DFT results

When a N_O center in beta-gallium oxide (C2/m) (O site, CN = 3 (Ga), d_avg = 1.87 Å, M = 1 μB (q = +2), 0 μB (q = +1), metastable at q = +2) is calculated with hybrid DFT (HSE06) (remark: one charge would lose its carrier to a band; such values missed their lab check), the effective phonon energy (charge +2, along the +2/+1 configuration coordinate) is 29 meV, the relaxation energy (charge +1, from the geometry of charge +2) is 1.36 eV, the Huang Rhys factor (charge +1, from the geometry of charge +2) is 33, the effective phonon energy (charge +1, along the +2/+1 configuration coordinate) is 36 meV and the emission width at 0 K (electron capture at charge +2) is 0.59 eV. When the V_Al-Be_Al associate in aluminum nitride (total magnetic moment 1 μB for q = +1 and 0 μB for q = 0, metastable configuration at q = +1) is calculated with DFT (r2SCAN) (remark: the same atoms are lower as another defect; may be a broken-symmetry spin state; the spin is unsure; such values missed their lab check), the effective phonon energy (charge +1, along the +1/0 configuration coordinate) is 43 meV, the relaxation energy (charge 0, from the geometry of charge +1) is 0.80 eV, the Huang Rhys factor (charge 0, from the geometry of charge +1) is 12 and the effective phonon energy (charge 0, along the +1/0 configuration coordinate) is 61 meV. When interstitial O in 4H-SiC (P63mc) (net spin 1 μB at charge +1 and 0 μB at charge 0, in a metastable form at charge 0) is calculated with hybrid DFT (HSE06) (remark: such values missed their lab check), the effective phonon energy (charge +1, along the +1/0 configuration coordinate) is 43 meV, the relaxation energy (charge 0, from the geometry of charge +1) is 1.40 eV, the Huang Rhys factor (charge 0, from the geometry of charge +1) is 21 and the effective phonon energy (charge 0, along the +1/0 configuration coordinate) is 64 meV. When a C_Si center in quartz (silica) (P3_221) (spin magnetic moments of 1 and 0 μB in charge states +1 and 0, respectively) is calculated with hybrid DFT (HSE06) (remark: one vibration describes it poorly; such values missed their lab check), the effective phonon energy (charge +1, along the +1/0 configuration coordinate) is 28 meV, the Huang Rhys factor (charge 0, from the geometry of charge +1) is 40, the effective phonon energy (charge 0, along the +1/0 configuration coordinate) is 70 meV and the emission width at 0 K (electron capture at charge +1) is 0.55 eV. When a N_i center in β-silicon nitride (spin magnetic moments of 1 and 0 μB in charge states +2 and +1, respectively) is calculated with hybrid DFT (HSE06) (remark: such values missed their lab check), the effective phonon energy (charge +2, along the +2/+1 configuration coordinate) is 39 meV, the relaxation energy (charge +1, from the geometry of charge +2) is 1.23 eV, the Huang Rhys factor (charge +1, from the geometry of charge +2) is 21, the effective phonon energy (charge +1, along the +2/+1 configuration coordinate) is 54 meV and the emission width at 0 K (electron capture at charge +2) is 0.46 eV. When the N_i-H_i associate in m-hafnium oxide (total magnetic moment 1 μB for q = +1 and 0 μB for q = 0, metastable configuration at q = +1) is calculated with DFT (r2SCAN) (remark: one charge is never the lowest (negative U); such values missed their lab check), the effective phonon energy (charge +1, along the +1/0 configuration coordinate) is 23 meV, the relaxation energy (charge 0, from the geometry of charge +1) is 1.58 eV, the Huang Rhys factor (charge 0, from the geometry of charge +1) is 45, the effective phonon energy (charge 0, along the +1/0 configuration coordinate) is 31 meV and the emission width at 0 K (electron capture at charge +1) is 0.57 eV. When a Mn_La center in A-type lanthanum oxide (spin magnetic moments of 2 and 1 μB in charge states +4 and +3, respectively) is calculated with DFT (r2SCAN) (remark: the spin is unsure; may be a broken-symmetry spin state; one charge would lose its carrier to a band; such values missed their lab check), the effective phonon energy (charge +4, along the +4/+3 configuration coordinate) is 13 meV, the relaxation energy (charge +3, from the geometry of charge +4) is 0.65 eV, the Huang Rhys factor (charge +3, from the geometry of charge +4) is 25, the effective phonon energy (charge +3, along the +4/+3 configuration coordinate) is 17 meV and the emission width at 0 K (electron capture at charge +4) is 0.38 eV. We ran DFT (r2SCAN) on a V_In center in CuAu-I ordered In0.5Ga0.5As (P-4m2) (spin magnetic moments of 2 and 1 μB in charge states -1 and -2, respectively) (remark: one charge would lose its carrier to a band; such values missed their lab check) and found that its effective phonon energy (charge -1, along the -1/-2 configuration coordinate) is 10 meV, its relaxation energy (charge -2, from the geometry of charge -1) is 0.09 eV, its Huang Rhys factor (charge -2, from the geometry of charge -1) is 7.0 and its effective phonon energy (charge -2, along the -1/-2 configuration coordinate) is 11 meV. When a Li_Zn center in zinc oxide (spin magnetic moments of 1 and 0 μB in charge states 0 and -1, respectively) is calculated with DD-r2SCAN (remark: this level is far from its measurements; such values missed their lab check), the effective phonon energy (charge 0, along the 0/-1 configuration coordinate) is 24 meV, the relaxation energy (charge -1, from the geometry of charge 0) is 1.19 eV, the Huang Rhys factor (charge -1, from the geometry of charge 0) is 32, the effective phonon energy (charge -1, along the 0/-1 configuration coordinate) is 34 meV and the emission width at 0 K (electron capture at charge 0) is 0.49 eV. When a Br_O center in sapphire (alumina) (total magnetic moment 1 μB for q = +2 and 0 μB for q = +1, metastable configuration at q = +2) is calculated with hybrid DFT (HSE06) (remark: one charge is never the lowest (negative U); such values missed their lab check), the effective phonon energy (charge +2, along the +2/+1 configuration coordinate) is 28 meV, the relaxation energy (charge +1, from the geometry of charge +2) is 1.59 eV, the Huang Rhys factor (charge +1, from the geometry of charge +2) is 38, the effective phonon energy (charge +1, along the +2/+1 configuration coordinate) is 35 meV and the emission width at 0 K (electron capture at charge +2) is 0.70 eV. When a Li_Ga center in gallium nitride (spin magnetic moments of 3 and 2 μB in charge states +1 and 0, respectively) is calculated with HISS (remark: the same atoms are lower as another defect; the spin is unsure; such values missed their lab check), the effective phonon energy (charge +1, along the +1/0 configuration coordinate) is 36 meV, the relaxation energy (charge 0, from the geometry of charge +1) is 0.83 eV, the Huang Rhys factor (charge 0, from the geometry of charge +1) is 18, the effective phonon energy (charge 0, along the +1/0 configuration coordinate) is 42 meV and the emission width at 0 K (electron capture at charge +1) is 0.45 eV. When the V_Ge-C_Ge associate in germanium (spin magnetic moments of 0 and 1 μB in charge states 0 and -1, respectively) is calculated with DD-r2SCAN (remark: the spin is unsure; may be a broken-symmetry spin state; such values missed their lab check), the effective phonon energy (charge 0, along the 0/-1 configuration coordinate) is 10 meV, the relaxation energy (charge -1, from the geometry of charge 0) is 0.06 eV, the Huang Rhys factor (charge -1, from the geometry of charge 0) is 5.3 and the effective phonon energy (charge -1, along the 0/-1 configuration coordinate) is 12 meV. We ran hybrid DFT (HSE06) on Li on Zn's site next to a vacancy of In in InGaZnO4 (P2/m) (with its cations ordered, on the In site with 6 O neighbours at a mean 2.19 Å, net spin 3 μB at charge +1 and 2 μB at charge 0) (remark: the same atoms are lower as another defect; such values missed their lab check) and found that its effective phonon energy (charge +1, along the +1/0 configuration coordinate) is 26 meV, its relaxation energy (charge 0, from the geometry of charge +1) is 1.27 eV, its Huang Rhys factor (charge 0, from the geometry of charge +1) is 36, its effective phonon energy (charge 0, along the +1/0 configuration coordinate) is 32 meV and its emission width at 0 K (electron capture at charge +1) is 0.53 eV. When S on O's site in bixbyite In2O3 (Ia-3) (net spin 0 μB at charge +4 and 1 μB at charge +3, in a metastable form at charge +4) is calculated with DD-r2SCAN (remark: the same atoms are lower as another defect; one charge is never the lowest (negative U); one vibration describes it poorly; such values missed their lab check), the effective phonon energy (charge +4, along the +4/+3 configuration coordinate) is 46 meV and the effective phonon energy (charge +3, along the +4/+3 configuration coordinate) is 26 meV.